DFT results

Task: estimate the optPBE-vdW result for Pd₈Zn (#139).
Answer: energy of formation -0.2 eV/atom

Task: estimate the r2SCAN+SOC result for LaPdGa (#44).
Answer: volume 22 Å³/atom

Q: What does HSE give for Rb₂HfCl₂I₄ (#12) (-0.5% uniaxial strain along [100])?
A: The calculated band gap is 3.4 eV.

Task: estimate the r2SCAN+rVV10 result for Ca₄NPTe (#63).
Answer: volume 24 Å³/atom

Q: What does DD-RSH-CAM+SOC give for Cs5HBr3F (Cm)?
A: The calculated band gap is 6.0 eV.

Task: estimate the GGA-PBEsol result for ordered MgSn₀.₅Si₀.₅O₃ (#12).
Answer: mean distance from Si to its 6 nearest neighbours 1.845 Å and mean distance from Sn to its 6 nearest neighbours 2.061 Å

Task: estimate the BEEF-vdW result for AgHg₂GaTe₄ (#121) (+1.2% biaxial strain in the (001) plane).
Answer: lowest optical phonon at the zone centre (negative if imaginary) 17.58 cm⁻¹

Q: What does GGA-PBEsol give for Na₃TaSSe₃ (#160)?
A: The lowest optical phonon at the zone centre (negative if imaginary) is 32.32 cm⁻¹, the mean electronic relative permittivity is 2.484, the long-wavelength refractive index (mean over directions) is 1.576 and the birefringence (extraordinary less ordinary index) is -0.020.

Q: What does GGA-PBEsol give for CdZrSeO6 (P312) (on the lattice of CdTiSeO6) (remark: without LO-TO splitting)?
A: The top optical phonon is 723 cm-1.

Q: What does GGA-PBEsol give for TaCo₅ (#65) (on the lattice of TaRh5) (remark: without LO-TO splitting)?
A: The top optical phonon is 172 cm-1.

Task: estimate the r²SCAN result for Mn2Co3Al (Cmmm) (+0.75% biaxial strain in the (100) plane).
Answer: longest distance from Al to its first shell of neighbours 2.877 Å and strain normal to the (100) plane -0.398 %

Task: estimate the HSE result for CsSbN (#12) (remark: doubtful: it relaxed to a cell whose proportions differ from the given one's by over 8%).
Answer: volume 41 Å³/atom

Q: What does HSE give for Rb2LiYI6 (Fm-3m)?
A: The energy of formation is -1.6 eV/atom.

Q: What does PET-OMAD-S (machine-learned potential) give for ZnNbF6 (P312) (+0.8% biaxial strain in the (0001) plane)?
A: The volume is 13 Å³/atom.

Task: estimate the HSE result for SrPb₂SnO (#123) (on the lattice of Ba2SrSnO) (remark: without LO-TO splitting).
Answer: top optical phonon 177 cm-1

Q: What does DFT-LDA give for SiTe₂ (#122) (+0.8% uniaxial strain along [001]) (remark: doubtful: it relaxed to a cell whose proportions differ from the given one's by over 8%)?
A: The volume is 30 Å³/atom.

Q: What does HSE give for Pb₆CdSe₇ (#139) (-0.5% biaxial strain in the (110) plane)?
A: The calculated band gap is 0.9 eV.

Task: estimate the v2-sregTM result for L10 NiPt.
Answer: net moment 0.6 μB/atom
In experiments on NiPt (disordered, Fm-3m), the saturation moment per atom is 0.25 μB (disordered, vibrating sample magnetometer).

Task: estimate the DD-PBE0 result for MgHfN₂ (#166).
Answer: calculated band gap 2.1 eV

Q: What does GGA-PBEsol give for ordered AgAlS₀.₅Te₀.₅Se (#5) (+1% biaxial strain in the (001) plane)?
A: The lowest optical phonon at the zone centre (negative if imaginary) is 27.87 cm⁻¹.

Task: estimate the HSE result for Nb5Mo (Cmmm) (-3.6% uniaxial strain along [010]).
Answer: volume 17 Å³/atom

Q: What does GGA-PBEsol give for Sr3BaS4 (P4/mmm) (remark: without LO-TO splitting)?
A: The top optical phonon is 253 cm-1.

Task: estimate the r²SCAN result for Ba3Ti2Se6 (I4/mmm) (remark: doubtful; without LO-TO splitting).
Answer: top optical phonon 284 cm-1

Q: What does GGA-PBEsol give for MgCdZnO₃ (#156)?
A: The energy of formation is -1.7 eV/atom.